{"formula": "bare Ru(0001)", "case": "reaction [C2H3O2]* + MoO2Cl2 → Cl* + [C2H3O2]MoO2Cl* at a full inhibitor layer of acetic acid (bound by AcOH → C2H3O2* + ½ H2; 7.6 per nm²), less one molecule per cell,, 1.57 nm² cell", "xc": "r²SCAN+rVV10", "remark": "not checked against measurements; the top may be a constrained point on the way into the layer", "transition-state level, with the zero of energy at the separated reactants [eV]": -0.61}
{"formula": "a-Al2O3 with an OH site density of 7.2 sites/nm²", "case": "reaction Mo(CO)6 → Mo(CO)5* + CO at a full inhibitor layer of 1,3-dimethylimidazol-2-ylidene (bound by IMe → IMe*; 0.9 per nm²), in-plane cell area 1.11 nm²", "xc": "HSE06-D3(BJ)//r²SCAN+rVV10", "remark": "not checked against measurements; one patch of a glass that a learned potential made; the slab has a lower form", "transition-state level, with the zero of energy at the separated reactants [eV]": 0.22, "activation energy E_a referenced to the adsorbed state [eV]": 1.15, "final-state energy with products adsorbed, relative to reactants at infinite separation [eV]": -0.45, "ΔE, separated reactants → separated products [eV]": -0.26}
{"formula": "a-SiO2 with an OH site density of 4.1 sites/nm²", "case": "reaction [C2H3O2]* + Hf(NMe2)4 → NMe2* + [C2H3O2]Hf(NMe2)3 (Hf(NMe2)4 = tetrakis(dimethylamido)hafnium) at a full inhibitor layer of acetic acid (bound by AcOH + OH* → C2H3O2* + H2O; 3.4 per nm²), in-plane cell area 1.45 nm²", "xc": "optB88-vdW//r²SCAN+rVV10", "remark": "not checked against measurements; from a constrained structure, not a true saddle; one patch of a glass that a learned potential made; the slab has a lower form", "transition-state level, with the zero of energy at the separated reactants [eV]": -1.11, "activation energy E_a referenced to the adsorbed state [eV]": 0.16}
{"formula": "a-HfO2 with an OH site density of 6.7 sites/nm²", "case": "reaction O-H* + HfCl4 → O-HfCl3* + HCl at a full inhibitor layer of butanethiol (bound by BuSH + OH* → C4H9S* + H2O; 3.3 per nm²), in-plane cell area 1.19 nm²", "xc": "ωB97M-V//r²SCAN+rVV10", "remark": "not checked against measurements; from a constrained structure, not a true saddle; one patch of a glass that a learned potential made", "transition-state level, with the zero of energy at the separated reactants [eV]": -0.87, "activation energy E_a referenced to the adsorbed state [eV]": 0.83, "increase in TS energy caused by the inhibitor, relative to the uninhibited surface, each at its best site [eV]": 0.73}
{"formula": "β-Si3N4(0001) with 6.0 OH and 6.0 NH per nm²", "case": "reaction O-H* + HfCpCl3 → O-HfCl3* + CpH (HfCpCl3 = trichloro(cyclopentadienyl)hafnium), 1.50 nm² cell", "xc": "ωB97M-V//r²SCAN+rVV10", "remark": "r2SCAN+rVV10 missed its lab check on barriers; the slab has a lower form", "transition-state level, with the zero of energy at the separated reactants [eV]": 0.64}
{"formula": "bare (110) face of tungsten", "case": "reaction Hf(NMe2)4 → Hf(NMe2)3* + NMe2* (Hf(NMe2)4 = tetrakis(dimethylamido)hafnium) at a full inhibitor layer of hexamethyldisilazane (bound by SiMe3(NHSiMe3) → Si2C6H18N* + ½ H2; 2.0 per nm²), in-plane cell area 1.48 nm²", "xc": "rev-vdW-DF2//r²SCAN+rVV10", "remark": "not checked against measurements; from a constrained structure, not a true saddle; the inhibitors move aside, over an unknown barrier", "transition-state level, with the zero of energy at the separated reactants [eV]": 3.08, "activation energy E_a referenced to the adsorbed state [eV]": 3.64, "increase in TS energy caused by the inhibitor, relative to the uninhibited surface, each at its best site [eV]": 6.08}
{"formula": "bare Mo(110)", "case": "reaction Ru(tmm)(CO)3 → Ru(tmm)(CO)2* + CO* (Ru(tmm)(CO)3 = tricarbonyl(trimethylenemethane)ruthenium) at a full inhibitor layer of trimethoxy(propyl)silane (bound by Si(nPr)(OMe)3 → SiC5H13O2* + CH2O* + ½ H2; 2.0 per nm²), less one molecule per cell,, 1.54 nm² cell", "xc": "rev-vdW-DF2//r²SCAN+rVV10", "remark": "not checked against measurements; the inhibitors move aside, over an unknown barrier", "transition-state level, with the zero of energy at the separated reactants [eV]": -4.24, "activation energy E_a referenced to the adsorbed state [eV]": 0.63, "increase in TS energy caused by the inhibitor, relative to the uninhibited surface, each at its best site [eV]": 0.51, "final-state energy with products adsorbed, relative to reactants at infinite separation [eV]": -4.25}